Computed values

the reaction CO2* → CO* + O* on Mo(111)
functional: rev-vdW-DF2
remark: this method missed its lab check
Ea from the adsorbed reactant: 0.58 eV
apparent activation energy relative to the gas-phase reactant: -1.43 eV

surface reaction CCCC_ads → CCC_ads + C_ads over Ru(10-15)
functional: optB88-vdW//rev-vdW-DF2
remark: the same calculation in rev-vdW-DF2 missed its lab check
Ea from the adsorbed reactant: 1.08 eV

cyclo[BBB]* ring opening to BBB* over Rh(111)
functional: RPBE//rev-vdW-DF2
remark: the saddle has no imaginary mode on a rigid slab
Ea from the adsorbed reactant: 0.00 eV